DFT results

## CH3CH2OH* dissociation to CH3CHOH* and H* on the Ir(111) surface with 1.9 preadsorbed EtCp ligands per nm², 1.61 nm² cell
rev-vdW-DF2 results
C–H distance in the transition state, breaking bond: 1.54 angstrom
magnitude of the TS imaginary frequency with the slab atoms held fixed: 791 1/cm
net adsorbate charge at the transition state from Bader analysis: 0.04 e
ΔZPE‡ (forward): -0.14 eV

## 4H-CSi, complex formed by a boron atom occupying a carbon lattice site and a silicon vacancy defect (BC–VSi), on the hexagonal site of Si and the quasi-cubic site of C, net spin 1 μB at charge +2 and 0 μB at charge +1, in a metastable form at charge +1
r²SCAN results
remark: it has rearranged away from the named sites; a lower state was found; one charge is never the lowest (negative U); the same atoms are lower as another defect; such energies were too low in their lab check
vertical luminescence energy for conduction-band electron capture, initial defect charge +2: 1.36 eV
vertical photoionization energy for electron emission from charge state +1: 1.92 eV
vertical transition energy for radiative hole capture, initial charge state +1: 0.69 eV
vertical optical ionization energy, hole to the valence band, initial charge state +2: 1.24 eV

## hydroxylated α-Al2O3(0001) (15.3 bridging OH nm⁻²), reaction O-H* + SiF4 → O-SiF3* + HF (first ligand exchange), 1.37 nm² cell
r²SCAN+rVV10 results
remark: this method missed its lab check on barriers; a lower path may exist
E_a (from the adsorbed state): 0.38 eV
saddle-point energy relative to the reactant asymptote: -0.49 eV
reverse barrier (from the adsorbed state): 0.41 eV
maximum rise in energy from any state to a later one on the full reaction and desorption profile: 0.83 eV

## isolated Cl atom on unsupported monolayer WS2 (1H phase) with one upper-surface S vacancy
RPBE-D3(0) on r²SCAN+rVV10 geometries results
remark: r2SCAN+rVV10 missed the one such barrier measured; bonds of the sheet break open; partly strain, at r2SCAN+rVV10's lattice constant
saddle-point energy for passage through the sheet relative to the isolated atom: 5.11 eV
energy at the penetration saddle point, ½ Cl2 reference: 6.41 eV
energy at the transition state for passing through, with respect to adsorption on the pristine sheet: 5.95 eV

## bare (110) face of In0.5Ga0.5As, N atom (bonded to 2 C and Si, and to In of the surface) of intact adsorbed SiMe3(NMe2), coverage 0.69 per nm²
r²SCAN+rVV10 results
remark: the alloy is an ordered stand-in
N-C bond distance: 1.48 angstrom
N-Si bond distance: 1.82 angstrom
N–In bond length to the surface: 2.40 angstrom
height relative to the topmost heavy atom of the surface before adsorption: 1.7 angstrom

## zinc-blende GaP in F-43m, Si on Ga's site next to a vacancy of Ga, charge -2, atom: P with 3 Ga at 2.31 to 2.32 Å, 2.1 Å from the defect
HSE06 ΔSCF on r²SCAN geometries results
remark: such values missed their lab check, which had only other elements; one k-point can split like atoms by about 0.3 eV
P 2p XPS chemical shift relative to the defect-free host: -1.44 eV

## hydroxylated α-cristobalite SiO2(101) (single silanols, 4.9 OH/nm²), band of the O-H stretch of OH bonded to B and Hf (mixed with the O-H stretch of weakly hydrogen-bonded OH bonded to Si; one mode per cell) at the reacting site after the step B-O-H* + HfCl4 → B-O-HfCl3* + HCl (earlier: BCl3 binds at O-H and loses Cl as HCl, then H2O replaces the grafted group's Cl with OH, releasing HCl (twice)), 1.6 nm² cell
rev-vdW-DF2 results
remark: the product may have lower forms
mean internuclear distance r of the bonds taking part in the stretch: 0.975 angstrom

## melt-quenched amorphous InGaZnO4 (quench rate 3 K/ps), Zn atom (bonded to 4 O; 3.88 Å from the defect) at an O vacancy with one H 2.2 Å away (charge -1; as H on metal; the missing O was bonded to 2 Ga and 1 Zn; the metals nearest to the vacant site are Ga at 1.6 Å, Ga at 1.6 Å, Zn at 2.1 Å, Ga at 3.2 Å and Zn at 3.4 Å)
r²SCAN results
remark: such values missed their lab check; a learned potential made the glass; metals trap two of the electrons, and in HSE06 such forms are almost never as stable as charge +1
zinc-67 quadrupolar coupling C_Q: 35.2 MHz
quadrupolar asymmetry: 0.50

## gas-phase dissociative ionization e⁻ + MnCp(CO)(PF3) → MnCp(PF3)⁺ + CO + 2 e⁻
r²SCAN-D4//ωB97X-D3(BJ) results
remark: not checked against measurements; a ground state's spin is unsure
minimum energy thermochemically required for the reaction at 0 K: 7.99 eV

## Ce-doped MgZnO2 (Pmc2₁), 12.5% Ce_Zn, 2.6×10²¹ cm⁻³, ordered alloy, periodic array of neutral dopants, at the undoped r2SCAN lattice, no spin-orbit coupling
HSE06 on r²SCAN geometries results
remark: not checked against measurements
height of the Fermi level above the conduction band bottom for rigid-band doping of the pure crystal to the same free-electron density: 1.589 eV
rigid-band DOS at E_F of the host at the same n-type carrier concentration: 3.3e+21 per eV per cm³

## clean Si(100) (p(2×2), buckled dimers), one impact of a neutral 50 eV Kr atom, incident along the normal, aimed at a point 0.1 Å from the highest Si atom, on a line that passes 0.10 Å from Si at the top and 1.82 Å from Si 1.4 Å below the top, slab at 0 K, at the moment of the greatest force on the projectile
r²SCAN molecular dynamics results
remark: the slab is thin for this impact; one trajectory, not a mean
depth of the impinging particle referenced to the topmost atom of the host (positive downwards): -1.17 angstrom

## amorphous In-Zn-O with In:Zn = 5:1, O atom (bonded to 3 In; 3.59 Å from the defect) at interstitial H (charge -1; as a hydroxyl; nearest metals In at 2.4 Å, In at 2.7 Å, In at 2.8 Å, In at 2.8 Å and Zn at 3.2 Å)
LAK on r²SCAN geometries results
remark: such values missed their lab check; a learned potential made the glass; it may ionize in a larger cell; metals trap two of the electrons, and in HSE06 such forms are almost never as stable as charge +1; includes a lasting rearrangement of the glass
C_Q(¹⁷O): 4.47 MHz

## wurtzite AlN, ruthenium at an interstitial site (Ru_{i}), charge +2
HSE06 results
Ru self-force constant along the softest principal axis: 31.7 eV/Å²
on-site force constant of Ru along the intermediate principal axis: 43.3 eV/Å²
on-site force constant of Ru along the stiffest direction: 43.3 eV/Å²

## amorphous In-Ga oxide (In:Ga = 3:1), O atom (bonded to 3 In and 1 Ga; 3.00 Å from the defect) at an O vacancy (charge +2; the missing O was bonded to 2 In and 1 Ga; nearest metals Ga at 2.0 Å, In at 2.5 Å, In at 3.0 Å, In at 3.2 Å and Ga at 3.4 Å)
HSE06 on r²SCAN geometries results
remark: such values missed their lab check; a learned potential made the glass; includes a lasting rearrangement of the glass
C_Q(¹⁷O): 2.57 MHz

## diamond-cubic Ge in Fd-3m, no. 227, complex formed by a vacancy and lithium at an interstitial site (Vac_{Ge}–Li_{i}), net spin 1 μB at charge -2 and 0 μB at charge -3
DD-r²SCAN results
remark: from an extrapolated curve; such barriers missed their lab check, and real ones can be far lower
classical thermal barrier for electron capture from the 1D configuration-coordinate model, starting charge state -2: 0.00 eV

## amorphous In-Ga-Zn-O (In:Ga:Zn = 2:1:3), H atom (of a hydroxyl; nearest O at 0.985 and 1.61 Å; its O has Zn at 2.05 Å (which has 5 O), Zn at 2.06 Å (5 O), In at 2.21 Å (6 O)) at interstitial H (charge -1; as a hydroxyl; nearest metals In at 2.3 Å, In at 2.5 Å, Zn at 2.5 Å, Zn at 2.6 Å and Zn at 2.7 Å)
LAK on r²SCAN geometries results
remark: such values missed their lab check, which had only other elements; a learned potential made the glass; metals trap two of the electrons, and in HSE06 such forms are almost never as stable as charge +1
²H quadrupole coupling constant C_Q: 0.212 MHz
quadrupolar asymmetry: 0.06